* Ga4NAs3 (Amm2), neutral N vacancy, 32 atoms/cell: r2SCAN mean radial shift ⟨Δr⟩ of the defect's first neighbours (negative if inward) 0.260 angstrom, maximum host-atom displacement 0.655 angstrom
* HfZr3O8 (C222), neutral O vacancy (site 3 of 3), 36-atom cell: HSE06 mean radial shift ⟨Δr⟩ of the defect's first neighbours (negative if inward) -0.003 angstrom, maximum host-atom displacement 0.054 angstrom
* Ba2Mg3Ag (R-3m), neutral Ag vacancy, 24 atoms/cell: r2SCAN mean radial shift ⟨Δr⟩ of the defect's first neighbours (negative if inward) 0.183 angstrom, maximum host-atom displacement 0.191 angstrom
* Rb2PdAgF6 (I4/mmm), neutral F vacancy (site 2 of 2), 30 atoms/cell: PBEsol mean radial shift ⟨Δr⟩ of the defect's first neighbours (negative if inward) -0.185 angstrom, maximum host-atom displacement 0.253 angstrom
* Zr2V3W (R-3m), neutral V vacancy, 24-atom cell: r2SCAN mean radial shift ⟨Δr⟩ of the defect's first neighbours (negative if inward) 0.011 angstrom, maximum host-atom displacement 0.072 angstrom
* Ag7Te3Se (Cm), neutral antisite Te on the Ag sublattice (site 2 of 5), 33 atoms/cell: PBEsol mean radial shift ⟨Δr⟩ of the defect's first neighbours (negative if inward) 0.171 angstrom, maximum host-atom displacement 0.907 angstrom
* Ca2Ni3AlSi4 (P-4m2), neutral Ni vacancy (5-fold site), 30 atoms/cell: r2SCAN mean radial shift ⟨Δr⟩ of the defect's first neighbours (negative if inward) 0.057 angstrom, maximum host-atom displacement 0.284 angstrom
* Sr4BiBr5 (C2/m), neutral Br vacancy (site 2 of 3), 30 atoms/cell: r2SCAN mean radial shift ⟨Δr⟩ of the defect's first neighbours (negative if inward) -0.024 angstrom, maximum host-atom displacement 0.075 angstrom
* SiCl2 (Pnma), neutral antisite Si on the Cl sublattice (site 1 of 2), 24 atoms/cell: r2SCAN+D3(BJ) mean radial shift ⟨Δr⟩ of the defect's first neighbours (negative if inward) -0.028 angstrom, maximum host-atom displacement 0.268 angstrom
* Pb6SnS7 (Immm), neutral Pb vacancy (site 3 of 3), 28 atoms/cell: r2SCAN mean radial shift ⟨Δr⟩ of the defect's first neighbours (negative if inward) 0.100 angstrom, maximum host-atom displacement 0.333 angstrom
* Sc6PdSi2 (P31m), neutral antisite Pd on the Sc sublattice (4-fold site), 27 atoms/cell: r2SCAN mean radial shift ⟨Δr⟩ of the defect's first neighbours (negative if inward) 0.037 angstrom, maximum host-atom displacement 0.323 angstrom
* Ca5Ag (C2/m), neutral Ag vacancy, 36 atoms/cell: r2SCAN mean radial shift ⟨Δr⟩ of the defect's first neighbours (negative if inward) 0.023 angstrom, maximum host-atom displacement 0.164 angstrom
* TaNb5As3P3 (Imm2), neutral P-on-As antisite (site 3 of 3), 48-atom cell: r2SCAN mean radial shift ⟨Δr⟩ of the defect's first neighbours (negative if inward) -0.047 angstrom, maximum host-atom displacement 0.048 angstrom
* ZrCu9Zn2 (C2/m), neutral antisite Zn on the Cu sublattice (site 3 of 3), 36 atoms/cell: r2SCAN mean radial shift ⟨Δr⟩ of the defect's first neighbours (negative if inward) 0.005 angstrom, maximum host-atom displacement 0.199 angstrom
* ZrCoCu4 (F-43m), neutral antisite Zr on the Co sublattice, 24 atoms/cell: r2SCAN mean radial shift ⟨Δr⟩ of the defect's first neighbours (negative if inward) 0.036 angstrom, maximum host-atom displacement 0.137 angstrom
* Hf6PdGa2 (P-62m), neutral Ga vacancy, 27 atoms/cell: r2SCAN mean radial shift ⟨Δr⟩ of the defect's first neighbours (negative if inward) -0.086 angstrom, maximum host-atom displacement 0.238 angstrom
* NbNi7 (P-6m2), neutral Ni vacancy (site 3 of 3), 24 atoms/cell: r2SCAN mean radial shift ⟨Δr⟩ of the defect's first neighbours (negative if inward) -0.024 angstrom, maximum host-atom displacement 0.127 angstrom
* Ge9Si (I-4), neutral antisite Ge on the Si sublattice, 40 atoms/cell: r2SCAN mean radial shift ⟨Δr⟩ of the defect's first neighbours (negative if inward) 0.041 angstrom, maximum host-atom displacement 0.041 angstrom
* BaSrZnWO6 (F-43m), neutral Ba vacancy, 40-atom cell: r2SCAN mean radial shift ⟨Δr⟩ of the defect's first neighbours (negative if inward) 0.044 angstrom, maximum host-atom displacement 0.100 angstrom
* SnGe7Se7Te (Pm), neutral Ge vacancy (site 3 of 7), 32 atoms/cell: rVV10 (remark: doubtful: the result may have an error that comes from the set-up or the analysis) mean radial shift ⟨Δr⟩ of the defect's first neighbours (negative if inward) 0.532 angstrom
* LiH2N, neutral Li vacancy in a sheet, 48 atoms/cell: r2SCAN (remark: doubtful: the result may have an error that comes from the set-up or the analysis) mean radial shift ⟨Δr⟩ of the defect's first neighbours (negative if inward) -0.239 angstrom
* V2Ru3Ir3 (P-6m2), neutral Ir-on-V antisite (site 2 of 2), 24-atom cell: r2SCAN mean radial shift ⟨Δr⟩ of the defect's first neighbours (negative if inward) 0.008 angstrom, maximum host-atom displacement 0.080 angstrom
* TiAgCu4 (F-43m), neutral Ti vacancy, 24-atom cell: r2SCAN mean radial shift ⟨Δr⟩ of the defect's first neighbours (negative if inward) 0.010 angstrom, maximum host-atom displacement 0.021 angstrom
* Sn3Ge4 (Cm), neutral Sn vacancy (site 1 of 6), 42 atoms/cell: r2SCAN (remark: doubtful: a label or description may not fit the structure that was computed) mean radial shift ⟨Δr⟩ of the defect's first neighbours (negative if inward) -0.683 angstrom, maximum host-atom displacement 2.331 angstrom
* La6RuNi4Al3Sn (P-6m2), neutral antisite Ru on the Ni sublattice (12-fold site), 30 atoms/cell: r2SCAN mean radial shift ⟨Δr⟩ of the defect's first neighbours (negative if inward) 0.021 angstrom, maximum host-atom displacement 0.047 angstrom
* Ga8PAs6Sb (Pm), neutral antisite P on the Ga sublattice (site 7 of 8), 32 atoms/cell: r2SCAN mean radial shift ⟨Δr⟩ of the defect's first neighbours (negative if inward) 0.005 angstrom, maximum host-atom displacement 0.097 angstrom
* Ba2Pt3PdZn4 (P-4m2), neutral Zn vacancy (site 3 of 3), 30 atoms/cell: r2SCAN mean radial shift ⟨Δr⟩ of the defect's first neighbours (negative if inward) -0.060 angstrom, maximum host-atom displacement 0.484 angstrom
* Mg2SnSiN4 (P222_1), neutral Si vacancy, 32 atoms/cell: HSE06 mean radial shift ⟨Δr⟩ of the defect's first neighbours (negative if inward) 0.403 angstrom, maximum host-atom displacement 0.413 angstrom
* Ti5GeSi2 (Ama2), neutral antisite Ti on the Ge sublattice, 32 atoms/cell: r2SCAN mean radial shift ⟨Δr⟩ of the defect's first neighbours (negative if inward) -0.005 angstrom, maximum host-atom displacement 0.214 angstrom
* AlCl3 (R-3), neutral Cl vacancy, 32 atoms/cell: r2SCAN+D3(BJ) mean radial shift ⟨Δr⟩ of the defect's first neighbours (negative if inward) -0.030 angstrom, maximum host-atom displacement 0.208 angstrom
* MgMnBi2S4Cl2 (C2/m), neutral S vacancy (4-fold site), 30-atom cell: HSE06 (remark: not the ground state) mean radial shift ⟨Δr⟩ of the defect's first neighbours (negative if inward) -0.043 angstrom, maximum host-atom displacement 0.289 angstrom
* Ti2WAl (Fm-3m), neutral W-on-Al antisite, 32-atom cell: r2SCAN mean radial shift ⟨Δr⟩ of the defect's first neighbours (negative if inward) -0.067 angstrom, maximum host-atom displacement 0.067 angstrom